With MACE-MPA-0 (machine-learned potential), we obtain for EuGe2-type CaSi2 a total energy with respect to the R-3m structure of 28.56 meV per atom. Calculations on NaN3 [R-3m] (initial symmetry R3m) with rSCAN (remark: doubtful: it includes the strain energy of another functional's geometry) yield a total energy with respect to the R-3m structure of 0.01 meV per atom.